At the band alignment in G0W0 (on r2SCAN's bands) level, the (010) surface of AlGaAs2O8 in P-1 shows an ionization energy (G0W0) of 10.72 eV and an electron affinity from one-shot GW of 5.64 eV.

At the band alignment in G0W0 (on r2SCAN's bands) level, the (101) surface of BaSr3Mg8N8 in P2/m (remark: from the mean of two faces 0.3 eV apart) shows an ionization energy (G0W0) of 3.82 eV and a depth of the G0W0 conduction band minimum below the vacuum level at the most stable surface of 0.98 eV.

According to band alignment in G0W0 (on r2SCAN's bands), the (001) surface of AlGa2F7 in Cmcm has an ionization energy (G0W0) of 9.57 eV and a depth of the G0W0 conduction band minimum below the vacuum level at the most stable surface of 2.63 eV.

According to band alignment in G0W0 (on r2SCAN's bands), the (0001) surface of BaRb2O2 in R-3m has an ionization energy (G0W0) of 2.16 eV and a depth of the G0W0 conduction band minimum below the vacuum level at the most stable surface of -0.11 eV.

At the band alignment in G0W0 (on r2SCAN's bands) level, the (001) surface of Bi2Li2RbSbTe3Se3 in C2/m shows an ionization energy (G0W0) of 2.64 eV and an electron affinity from one-shot GW of 0.98 eV.

At the band alignment in G0W0 (on r2SCAN's bands) level, the (0001) surface of Mo2W2Mg3N8H2 in P-3m1 shows an ionization energy (G0W0) of 2.06 eV and an electron affinity from one-shot GW of 0.85 eV.

According to band alignment in G0W0 (on r2SCAN's bands), the (110) surface of ScSbO4 in Pnc2 (remark: a learned potential puts a cut that couldn't be used 0.38 J/m² lower) has an ionization energy (G0W0) of 8.30 eV and an electron affinity from one-shot GW of 3.46 eV.

According to band alignment in G0W0 (on r2SCAN's bands), the (110) surface of GaInTeO6 in P42nm (remark: about 0.7 eV more on a face of like energy) has an ionization energy (G0W0) of 9.48 eV and a depth of the G0W0 conduction band minimum below the vacuum level at the most stable surface of 6.21 eV.

According to band alignment in G0W0 (on r2SCAN's bands), the (010) surface of BiNa2KO4 in P2/c has an ionization energy (G0W0) of 5.62 eV, an electron affinity from one-shot GW of 2.42 eV, a height of the G0W0 conduction band minimum above the proton reduction level at pH 7 of 1.61 eV, an E(O2/H2O) − E_VBM (G0W0, pH 7) of 0.36 eV and a G₀W₀ minimum band-edge margin for overall water splitting at neutral pH on the lowest-energy surface of 0.36 eV.

At the band alignment in G0W0 (on r2SCAN's bands) level, the (010) surface of BeMgCs2As2 in Ibam shows an ionization energy (G0W0) of 2.03 eV and a depth of the G0W0 conduction band minimum below the vacuum level at the most stable surface of 0.07 eV.

According to band alignment in G0W0 (on r2SCAN's bands), the (100) surface of AlAsO4 in I41md has an ionization energy (G0W0) of 9.61 eV and a depth of the G0W0 conduction band minimum below the vacuum level at the most stable surface of 5.81 eV.

According to band alignment in G0W0 (on r2SCAN's bands), the (001) surface of ordered W0.5Mo0.5O3 in P21/c has an ionization energy (G0W0) of 9.19 eV and a depth of the G0W0 conduction band minimum below the vacuum level at the most stable surface of 5.92 eV.

At the G0W0 from r2SCAN, with the vacuum from r2SCAN level, the (101) surface of Rb3LuH6 in P21/c shows an ionization energy (G0W0) of 5.86 eV and an electron affinity from one-shot GW of -0.01 eV.

According to band alignment in G0W0 (on r2SCAN's bands), the (010) surface of Bi2OF4 in Cmcm has an ionization energy (G0W0) of 9.30 eV and a depth of the G0W0 conduction band minimum below the vacuum level at the most stable surface of 4.67 eV.

According to band alignment in G0W0 (on r2SCAN's bands), the (111) surface of LiGeSeS in P1 (against: water) (remark: a learned potential puts a cut that couldn't be used 0.14 J/m² lower) has an ionization energy (G0W0) of 6.32 eV, an electron affinity from one-shot GW of 3.50 eV, a height of the G0W0 conduction band minimum above the proton reduction level at pH 7 of 0.52 eV, an E(O2/H2O) − E_VBM (G0W0, pH 7) of 1.07 eV and a G₀W₀ minimum band-edge margin for overall water splitting at neutral pH on the lowest-energy surface of 0.52 eV.

According to band alignment in G0W0 (on r2SCAN's bands), the (10-14) surface of TlIn2B3O9 in P-3c1 has an ionization energy (G0W0) of 8.82 eV and a depth of the G0W0 conduction band minimum below the vacuum level at the most stable surface of 4.64 eV.

At the band alignment in G0W0 (on r2SCAN's bands) level, the (2-1-12) surface of AlHoTeO6 in P312 (remark: 4f levels left out) shows an ionization energy (G0W0) of 9.70 eV and a depth of the G0W0 conduction band minimum below the vacuum level at the most stable surface of 3.23 eV.

According to band alignment in G0W0 (on r2SCAN's bands), the (001) surface of MoNb2TiO10 in P21/m (remark: about 0.7 eV more on a face of like energy) has an ionization energy (G0W0) of 8.69 eV and a depth of the G0W0 conduction band minimum below the vacuum level at the most stable surface of 5.08 eV.

At the band alignment in G0W0 (on r2SCAN's bands) level, the (0001) surface of CdBi9Ca4SbO30 in P3 shows an ionization energy (G0W0) of 9.10 eV and an electron affinity from one-shot GW of 6.39 eV.

According to band alignment in G0W0 (on r2SCAN's bands), the (100) surface of rock-salt PbSe in Fm-3m has an ionization energy (G0W0) of 4.95 eV, an electron affinity from one-shot GW of 4.11 eV, a height of the G0W0 conduction band minimum above the proton reduction level at pH 7 of -0.08 eV, an E(O2/H2O) − E_VBM (G0W0, pH 7) of -0.31 eV and a G₀W₀ minimum band-edge margin for overall water splitting at neutral pH on the lowest-energy surface of -0.31 eV. In the lab, PbSe (Fm-3m) shows an electron affinity of 4.2 eV.

According to band alignment in G0W0 (on r2SCAN's bands), the (001) surface of Ba8K4SbAs3O4 in Pm has an ionization energy (G0W0) of 2.64 eV and an electron affinity from one-shot GW of 0.52 eV.

At the band alignment in G0W0 (on r2SCAN's bands) level, the (0001) surface of AlGaS3 in P-3m1 (remark: about 2.1 eV less on a face of like energy) shows an ionization energy (G0W0) of 8.61 eV and a depth of the G0W0 conduction band minimum below the vacuum level at the most stable surface of 5.28 eV.

At the band alignment in G0W0 (on r2SCAN's bands) level, the (100) surface of U3V2O23Se3 in C2 shows an ionization energy (G0W0) of 8.38 eV and an electron affinity from one-shot GW of 4.22 eV.

At the band alignment in G0W0 (on r2SCAN's bands) level, the (001) surface of AlNaTeS in C2/c (against: water) shows an ionization energy (G0W0) of 6.72 eV, an electron affinity from one-shot GW of 2.86 eV, a height of the G0W0 conduction band minimum above the proton reduction level at pH 7 of 1.16 eV, an E(O2/H2O) − E_VBM (G0W0, pH 7) of 1.47 eV and a G₀W₀ minimum band-edge margin for overall water splitting at neutral pH on the lowest-energy surface of 1.16 eV.